DFT results

[DFT-PBEsol] polar orthorhombic (Pca21) Hf0.5Zr0.5O2 with Er on 18.8% of the cation sites and compensating vacancies on 4.69% of the O sites, stress-free, one quasi-random Hf13Zr13Er6O61 cell, single domain, axis 1 the long one and 3 along the polarization as counted from fluorite (remark: not checked against measurements; a more distorted form of the stress-free polar phase is lower): C44 = 66 GPa, C55 = 62 GPa, C66 = 84 GPa
[DFT-PBEsol] polar orthorhombic (Pca21) Hf0.5Zr0.5O2, (001) film at +3% biaxial strain, one quasi-random Hf16Zr16O64 cell, single domain, axis 1 the long one and 3 along the polarization as counted from fluorite (remark: not checked against measurements): C44 = 79 GPa, C55 = 53 GPa, C66 = 88 GPa
[DFT-PBEsol] polar orthorhombic (Pca21) HfO2 with Ba on 6.25% of the cation sites and compensating vacancies on 3.12% of the O sites, stress-free, one quasi-random Hf30Ba2O62 cell, single domain, axis 1 the long one and 3 along the polarization as counted from fluorite (remark: not checked against measurements): C44 = 86 GPa, C55 = 77 GPa, C66 = 104 GPa
[DFT (LDA)] polar Pca2₁ phase of Hf0.5Zr0.5O2 with 6.25 cat.% Al and compensating vacancies on 1.56% of O sites, (001) film at +2% biaxial strain, one quasi-random Hf15Zr15Al2O63 cell, single domain, axis 1 the long one and 3 along the polarization as counted from fluorite (remark: not checked against measurements): C44 = 69 GPa, C55 = 49 GPa, C66 = 87 GPa
[DFT-r2SCAN] polar Pca2₁ phase of ZrO2 with 3.12 cat.% Zn and compensating vacancies on 1.56% of O sites, (001) film at 0% biaxial strain, one quasi-random Zr31ZnO63 cell, single domain, axis 1 the long one and 3 along the polarization as counted from fluorite (remark: not checked against measurements): C44 = 78 GPa, C55 = 74 GPa, C66 = 109 GPa
[DFT-PBEsol] polar Pca2₁ phase of Hf0.5Zr0.5O2 with 12.5 cat.% Al and compensating vacancies on 3.12% of O sites, (111) film at 0% biaxial strain, one quasi-random Hf14Zr14Al4O62 cell, single domain, axis 1 the long one and 3 along the polarization as counted from fluorite (remark: not checked against measurements; a more distorted form of the stress-free polar phase is lower; linear only in small strains): C44 = 69 GPa, C55 = 27 GPa, C66 = 63 GPa
[DFT-HSE06] ZrO2:Te (Pca2₁, Te on 3.12% of cation sites), stress-free, one quasi-random Zr31TeO64 cell, single domain, axis 1 the long one and 3 along the polarization as counted from fluorite (remark: not checked against measurements): C44 = 89 GPa, C55 = 83 GPa, C66 = 117 GPa
[DFT-HSE06] polar Pca2₁ phase of HfO2 with 6.25 cat.% Er and compensating vacancies on 1.56% of O sites, stress-free, one quasi-random Hf30Er2O63 cell, single domain, axis 1 the long one and 3 along the polarization as counted from fluorite (remark: not checked against measurements): C44 = 92 GPa, C55 = 80 GPa, C66 = 120 GPa
[DFT (LDA)] polar orthorhombic (Pca21) HfO2 with Gd on 12.5% of the cation sites and compensating vacancies on 3.12% of the O sites, (111) film at +2% biaxial strain, one quasi-random Hf28Gd4O62 cell, single domain, axis 1 the long one and 3 along the polarization as counted from fluorite (remark: not checked against measurements; the polar phase is strongly distorted): C44 = 68 GPa, C55 = 57 GPa, C66 = 82 GPa
[DFT (LDA)] polar orthorhombic (Pca21) Hf0.5Zr0.5O2 with Y on 6.25% of the cation sites and F on 3.12% of the anion sites, stress-free, one quasi-random Hf15Zr15Y2O62F2 cell, single domain, axis 1 the long one and 3 along the polarization as counted from fluorite (remark: not checked against measurements): C44 = 89 GPa, C55 = 93 GPa, C66 = 129 GPa
[DFT-HSE06] polar orthorhombic (Pca21) ZrO2 with Ga on 6.25% of the cation sites, Sc on 6.25% of the cation sites and compensating vacancies on 3.12% of the O sites, stress-free, one quasi-random Zr28Ga2Sc2O62 cell, single domain, axis 1 the long one and 3 along the polarization as counted from fluorite (remark: not checked against measurements; the polar phase is strongly distorted): C44 = 59 GPa, C55 = 43 GPa, C66 = 72 GPa
[DFT-r2SCAN] Ba,Mo-codoped polar orthorhombic HfO2 (Pca2₁) with 6.25% Ba and 6.25% Mo on the cation sites, stress-free, one quasi-random Hf28Ba2Mo2O64 cell, single domain, axis 1 the long one and 3 along the polarization as counted from fluorite (remark: not checked against measurements): C44 = 67 GPa, C55 = 47 GPa, C66 = 80 GPa
[DFT (LDA)] polar Pca2₁ phase of ZrO2 with 6.25 cat.% La and compensating vacancies on 1.56% of O sites, (001) film at +2% biaxial strain, one quasi-random Zr30La2O63 cell, single domain, axis 1 the long one and 3 along the polarization as counted from fluorite (remark: not checked against measurements): C44 = 78 GPa, C55 = 67 GPa, C66 = 93 GPa
[r²SCAN+rVV10] Hf0.5Zr0.5O2:Ge (Pca2₁, Ge on 6.25% of cation sites), (111) film at -1% biaxial strain, one quasi-random Hf15Zr15Ge2O64 cell, single domain, axis 1 the long one and 3 along the polarization as counted from fluorite (remark: not checked against measurements): C44 = 86 GPa, C55 = 75 GPa, C66 = 118 GPa
[DFT-HSE06] polar orthorhombic (Pca21) HfO2 with Gd on 12.5% of the cation sites, Ge on 6.25% of the cation sites and compensating vacancies on 3.12% of the O sites, stress-free, one quasi-random Hf26Gd4Ge2O62 cell, single domain, axis 1 the long one and 3 along the polarization as counted from fluorite (remark: not checked against measurements): C44 = 68 GPa, C55 = 60 GPa, C66 = 88 GPa
[DFT-PBEsol] polar Pca2₁ phase of ZrO2 with 9.38 cat.% Pb and compensating vacancies on 4.69% of O sites, stress-free, one quasi-random Zr29Pb3O61 cell, single domain, axis 1 the long one and 3 along the polarization as counted from fluorite (remark: not checked against measurements): C44 = 68 GPa, C55 = 62 GPa, C66 = 80 GPa